Simulation summary

We ran MS-B86bl on Sc<sub>2</sub>Zr<sub>2</sub>Ag (I4/mmm, #139) and found that its electronic density of states near the Fermi level (within about 0.4 eV) is 1.199 states/eV per atom.
When MgZn<sub>2</sub>HgSTe<sub>3</sub> (Amm2, #38) is calculated with PBEsol+D3, the calculated band gap is 0.22 eV.
We ran DFT-HSE06 on the (11-20) facet of In<sub>2</sub>Ga<sub>2</sub>STe<sub>3</sub> (R3m, #160) (6.2 Å thick film) and found that its CBM depth below vacuum is 4.13 eV.
When Ta<sub>2</sub>Ge (I4/mcm, #140) is calculated with DFT-r2SCAN, the electronic density of states near the Fermi level (within about 0.4 eV) is 0.558 states/eV per atom.